Computed values

## BaNbO3 (P63/mmc), (10-10) surface, ending in half a plane of Ba2O2 over 2 O, from the bulk band edges
r2SCAN meta-GGA results
remark: The ionisation energy lies outside the usual range, so it may be wrong
E_vac − E_VBM: 1.50 eV

## (10-14) Y2CS surface (R-3m, no. 166), Y-terminated, with CS beneath, from the bulk band edges
r2SCAN meta-GGA results
E_vac − E_VBM: 3.62 eV

## Ba2LaBiO6 (barium lanthanum bismuth oxide) (C2/m, no. 12), (1 0 0) face, O-terminated, with 2 Ba beneath, from the bulk band edges
HSE06 hybrid DFT results
E_vac − E_VBM: 5.11 eV

## InGaN2 (Pmc21), (100) surface, ending in GaN over InN, from the bulk band edges
r2SCAN meta-GGA results
E_vac − E_VBM: 6.11 eV

## (1 5 2) Zn5Te4S surface (Imm2, no. 44), Zn-terminated, with Zn3Te4S beneath, from the bulk band edges
r²SCAN+rVV10 results
E_vac − E_VBM: 5.28 eV

## (0 0 1) orthorhombic perovskite SrPbO3 surface, terminated by 2 O, with O beneath, from the bulk band edges
r2SCAN meta-GGA results
E_vac − E_VBM: 6.16 eV

## AgMg2GaS4 (I-42m), (110) surface, ending in S over 2 Mg, from the bulk band edges
r2SCAN meta-GGA results
E_vac − E_VBM: 6.22 eV

## (1 1 0) stannite Cu2ZnSiTe4 surface (I-42m, no. 121), terminated by a half-occupied layer of Cu2Te2, with ZnSiTe2 beneath, from the bulk band edges
HSE06 hybrid DFT results
E_vac − E_VBM: 5.31 eV

## (1 1 0) Al4SbAs3 surface (P-43m, no. 215), Al2SbAs-terminated, with Al2As2 beneath, from the bulk band edges
HSE06 hybrid DFT results
E_vac − E_VBM: 5.62 eV

## ZnIn2SnAs4 (zinc indium tin arsenide) (I-42m, no. 121), (1 1 0) face, As-terminated, with 2 In beneath, from the bulk band edges
HSE06 hybrid DFT results
E_vac − E_VBM: 5.14 eV

## CrVMoO7 (P-1), (010) surface, ending in O over CrO2, from the bulk band edges
HSE06 hybrid DFT results
E_vac − E_VBM: 7.93 eV

## AgMg2InSe4 (silver magnesium indium selenide) (Cm, no. 8), (1 1 0) face, Se-terminated, with Mg beneath, from the bulk band edges
r²SCAN+rVV10 results
E_vac − E_VBM: 5.04 eV

## (10-14) SrMn(SeO4)2 surface (R-3, no. 148), O-terminated, with O and O beneath, from the bulk band edges
r²SCAN+U results
E_vac − E_VBM: 7.18 eV

## (0 0 1) La2OSe2 surface (Pnma, no. 62), Se-terminated, with La, La, O, Se and Se beneath, from the bulk band edges
HSE06 hybrid DFT results
E_vac − E_VBM: 6.28 eV

## (1 0 0) KNaGdNbO5 surface (P4/nmm, no. 129), terminated by 2 O, with KNaGdNbO beneath, from the bulk band edges
HSE06 hybrid DFT results
E_vac − E_VBM: 4.70 eV

## Sr4SnO6 (R-3c), (02-21) surface, ending in O over Sr2O (out of Sr2O2) and O, from the bulk band edges
HSE06 hybrid DFT results
E_vac − E_VBM: 5.46 eV